Computed values

fluorinated monoclinic HfO2(-111), with 18.3 F per nm², one impact of a neutral 25 eV Ar atom, incident at 55° from the normal, on a line that passes 1.85 Å from F 1.2 Å above the top and 0.91 Å from F 0.9 Å above the top, slab at 0 K, depths below the host's highest atom, negative above it by r²SCAN molecular dynamics (remark: the total energy wasn't well conserved; one trajectory, not a mean) -> instantaneous slab kinetic energy (t = 165.5 fs) 9.31 eV, instantaneous slab kinetic energy (t = 207.5 fs) 10.06 eV, instantaneous slab kinetic energy (t = 249.5 fs) 6.38 eV
gaseous SiF3(hmds), name: (bis(trimethylsilyl)amino)trifluorosilane by binary-encounter-Bethe (BEB) theory on G0W0 levels//ωB97X-D3(BJ) (remark: not checked against measurements) -> ionization rate constant Kiz for Maxwellian electrons at Te = 2 eV 4.5e-16 m³/s, ionization rate constant Kiz for Maxwellian electrons at Te = 3 eV 4.5e-15 m³/s, ionization rate constant Kiz for Maxwellian electrons at Te = 5 eV 3.4e-14 m³/s, ionization rate constant Kiz for Maxwellian electrons at Te = 10 eV 2e-13 m³/s
polar orthorhombic (Pca21) HfO2 with Al on 6.25% of the cation sites and Mo on 3.12% of the cation sites, stress-free, one quasi-random Hf29Al2MoO64 cell, uniform polarization reversal with oxygen crossing the cation planes, through Pbcm by DFT (PBEsol) (remark: not checked against measurements) -> ferroelectric switching barrier 159.7 meV per formula unit, energy difference between the reversed and initial states at fixed dopant positions 10.5 meV per formula unit, spontaneous polarisation along c, taken as half the switched charge 76.3 μC cm⁻²
α-cristobalite SiO2(101) slab bearing 4.9 single silanols (≡Si-OH) per square nanometer of surface, band of the O-H stretch of hydrogen-bonded OH bonded to Hf and Si (one mode per cell) at the reacting site after the step Ge-O-H* + HfCl4 → Ge-O-HfCl3* + HCl (earlier: GeCl4 binds at O-H and loses Cl as HCl, then H2O replaces the grafted group's Cl with OH, releasing HCl (three times)), supercell cross-section 1.6 nm² by rev-vdW-DF2 (remark: such values missed their lab check in r2SCAN+rVV10; the product may have lower forms) -> harmonic frequency 3163 cm^-1
ALD surface step Si2H6* + Cl* → SiH3SiH2* + HCl* on Ir(111) with 7.8 nm⁻² of preadsorbed Cl, cell cross-section 1.03 nm^2 by harmonic transition-state theory on RPBE//rev-vdW-DF2 (remark: a bond is so stretched that an adsorbate may be little more than its pieces; the layer rearranges into a higher form than its reference, and a lower one may exist; the search may have missed a lower arrangement of the layer; no saddle was found on the path; may be too fast, as any rise to the separated fragments isn't counted) -> log10 of the reverse rate constant in s⁻¹ at 300 °C, per site at unit coverages 0.6
(10-10) surface of GaN with one NH2 group bonded to each outermost gallium and one hydrogen atom to each outermost nitrogen, gain peak (mostly the symmetric C-H stretch of CH3 bonded to Si) in the infrared difference spectrum (after less before, reacting groups only, field normal to the surface, 20 cm-1 line width) of the step N-H* + SiMe3(NMe2) → N-SiMe3* + HNMe2, supercell cross-section 1.0 nm² by r²SCAN+rVV10 (remark: the product may have lower forms) -> harmonic frequency 3002 cm^-1
tetragonal (P42/nmc) HfO2 with Sr on 6.25% of the cation sites and compensating vacancies on 3.12% of the O sites, clamped to the polar phase's (111) plane at -2% biaxial strain, in its own lowest orientation, one quasi-random Hf30Sr2O62 cell by HSE06 on r²SCAN+rVV10 geometries (remark: not checked against measurements; the tetragonal cell is distorted, and is tetragonal only on average) -> highest occupied state relative to that of the polar Pca2_1 film (anion alignment) 0.09 eV, CBM position referenced to the CBM of the polar Pca21 film, using anion alignment 0.44 eV
gas-phase protolysis Ru(MeCp)2 + N2H4 → Ru(NH2NH)(MeCp) + MeCpH, MeCpH: 1-methylcyclopentadiene by transition-state theory with Eckart tunneling on ωB97M-V//ωB97X-D3(BJ) (remark: this method missed its lab check on rates; part of the path wasn't followed, so the barrier may be higher) -> log₁₀ of the rate coefficient in cm³ molecule⁻¹ s⁻¹ at 100 °C in the high-pressure limit -43.2, log₁₀ of the rate coefficient in cm³ molecule⁻¹ s⁻¹ at 200 °C in the high-pressure limit -37.2, log₁₀ of the rate coefficient in cm³ molecule⁻¹ s⁻¹ at 300 °C in the high-pressure limit -33.2, log₁₀ of the rate coefficient in cm³ molecule⁻¹ s⁻¹ at 400 °C in the high-pressure limit -30.4
NH3-assisted hydrolysis of the Ge-H bond in GeH(SiH3)2-H, a SiGe cluster model, in water, 3 extra explicit H2O, [etchant] = 1 M, direct route, no adduct by PBE0-D3(BJ)/SMD//B3LYP-D4 (remark: this method missed its lab check; ωB97M-V's barriers for Ge and SiGe are far above those from measured etch rates) -> effective activation Gibbs energy at 25 °C (maximum rise above the lowest preceding minimum, reactants included) 135.3 kJ/mol, log10 of the pseudo-first-order Eyring rate constant per bond in s⁻¹ at 25 °C and 1 mol/L etchant -10.9
bare Al(111), surface Al atom (bonded to 9 Al, and to Ga of the adsorbate; 0.1 Å above the adsorbate-free surface's top heavy atom; one of 3 alike) beside reacted GaEt3 (split into C4H10Ga (on Al) and C2H5 (on Al)), coverage 0.91 per nm² by r²SCAN ΔSCF on r²SCAN+rVV10 geometries (remark: its lab check passed, but had no case like this; other products may be lower) -> Al 2p3/2 binding energy (referenced to the Fermi level, calibrated to one measured line) 72.57 eV, Al 2p3/2 core-level shift with respect to the substrate line -0.08 eV, Al 2p3/2 XPS shift due to initial-state effects, measured from the substrate's own peak -0.03 eV, Al 2p3/2 final-state shift vs. the substrate line -0.05 eV
single Zn atom adsorbed at an A-type, square-microfaceted step of Pd(111) by DFT (PBEsol) -> energy at the lower step edge relative to the terrace -0.826 eV
S substituting for Si at the coincidence interface of tetragonal MoSi2(110) with Si-terminated 3C-SiC(111), substituting on the most open Si site, one solute atom per 0.71 nm², matched at 4:9 surface cells, rotated by 0.1°, SiC strained by -2% and -2.3% by r2SCAN meta-GGA (remark: not checked against measurements; an idealized interface, with no sites tried inside the SiC) -> E_seg vs. substitutional solute in bulk MoSi2 (E_seg < 0: segregation favored) -1.19 eV
GeSe in the amorphous state, reaction Ge-Ge + HF → Ge-F + H-Ge of one molecule with one Ge-Ge bond, attack on Ge bonded to 2 Se and 2 Ge at one representative 2.55 Å bond, displacing Ge bonded to 3 Se and 1 Ge at 105°, 115° and 132° to the breaking bond by transition-state theory on r²SCAN+rVV10 (remark: not checked against measurements; a learned potential made the glass; no tunnelling or back reaction) -> log₁₀(k0/s⁻¹) at 900 °C, with the zero-point term absorbed into the prefactor k0 13.4
NO adsorbed on Rh(111) precovered with 1.9 (MeCp) per nm², 1.57 nm² cell by rev-vdW-DF2 -> adsorbate net charge from Bader charge analysis -0.61 e, adsorption-induced work function change 0.19 eV, highest harmonic wavenumber of the adsorbate 1395 cm^-1
protolytic elimination of HCl from MoO2Cl2 + PH3 to form MoO2(PH2)Cl in the gas phase by ωB97M-V//ωB97X-D3(BJ) (remark: this method missed its lab check on transition metals' reaction enthalpies) -> heat of reaction ΔH at 298 K 76.6 kJ/mol, reaction Gibbs free energy (T = 100 °C, p = 1 bar) 75.6 kJ/mol, reaction Gibbs free energy (T = 200 °C, p = 1 bar) 75.0 kJ/mol, reaction Gibbs free energy (T = 300 °C, p = 1 bar) 74.3 kJ/mol, reaction Gibbs free energy (T = 400 °C, p = 1 bar) 73.4 kJ/mol
zircon (ZrSiO4), Ta substituting for Si, Δμi = 0 for all elements, relative to the elemental phases by HSE06 hybrid DFT (remark: a hybrid suits this metal reservoir poorly; not checked against measurements) -> ΔHf (EF = E_VBM + Eg/2) 1.54 eV, favored charge state for the Fermi level at the gap center 1 e, formation energy (charge +1, Fermi level at VBM) -1.69 eV, formation energy (charge 0, Fermi level at VBM) 3.52 eV, formation energy (charge -2, Fermi level at VBM) 15.46 eV, formation energy (charge -3, Fermi level at VBM) 21.54 eV